Computed values

## Mg2ZnCdTe4 [Pm, no. 6]
DFT-LDA results
remark: doubtful: it includes the strain energy of another functional's geometry
energy of mixing from MgCdTe2 and MgZnTe2 in the Pmn21 structure: 3.221 meV/atom